{"formula": "Sr2FeCuO6", "sg": "Fm-3m, no. 225", "case": "ε = +2.4% along [111], all other strain components zero", "xc": "DFT (PBEsol)", "N(E) within ~0.2 eV of EF [states/eV per atom]": 0.460, "spin polarization near EF [%]": -38.86, "largest local magnetic moment (spin contribution) [μB]": 2.327, "energy relative to the unstrained structure [meV atom⁻¹]": 4.649}
{"formula": "iron(II) selenide (FeSe)", "sg": "P4/nmm, no. 129", "case": "lattice fixed to that of FeTe", "xc": "r2SCAN+rVV10", "N(E) within ~0.2 eV of EF [states/eV per atom]": 0.704, "⟨vF⟩ [10⁵ m/s]": 2.560}
{"formula": "NiY2O4", "sg": "I4/mmm", "xc": "r2SCAN meta-GGA", "N(E) within ~0.2 eV of EF [states/eV per atom]": 0.056, "spin polarization near EF [%]": -4.34, "largest local magnetic moment (spin contribution) [μB]": 1.644}
{"formula": "epsilon-Cu3Sn", "sg": "Pmmn", "case": "+2.4% biaxial strain in the (001) plane, other dimensions held", "xc": "DFT (PBEsol)", "N(E) within ~0.2 eV of EF [states/eV per atom]": 0.271, "energy relative to the unstrained structure [meV atom⁻¹]": 12.77, "average in-plane normal stress (+ tensile, − compressive) [GPa]": 6.144}
{"formula": "L12 La3In", "sg": "Pm-3m, no. 221", "xc": "DFT (PBE)", "N(E) within ~0.2 eV of EF [states/eV per atom]": 1.407, "⟨vF⟩ [10⁵ m/s]": 2.812, "Hill-averaged shear modulus GH [GPa]": 18.14, "Young's modulus E in the Hill approximation [GPa]": 46.86, "elastic constant C11 [GPa]": 55.93, "elastic constant C12 [GPa]": 28.33}
{"formula": "SbGaNAs", "sg": "R3m, no. 160", "xc": "LAK", "N(E) within ~0.2 eV of EF [states/eV per atom]": 0.389, "⟨vF⟩ [10⁵ m/s]": 5.734}
{"formula": "Mg5In", "sg": "P-62m", "case": "+1.5% uniaxial strain along [0001]", "xc": "DFT (PBE)", "N(E) within ~0.2 eV of EF [states/eV per atom]": 0.470, "energy relative to the unstrained structure [meV atom⁻¹]": 0.756, "applied uniaxial stress (σ > 0 for tension) [GPa]": 0.545}
{"formula": "Co4HfZrSi4", "sg": "C2/m, no. 12", "case": "+0.75% axial strain in the [001] direction", "xc": "DFT (PBE)", "N(E) within ~0.2 eV of EF [states/eV per atom]": 0.541, "energy relative to the unstrained structure [meV atom⁻¹]": 0.583, "applied uniaxial stress (σ > 0 for tension) [GPa]": 1.760}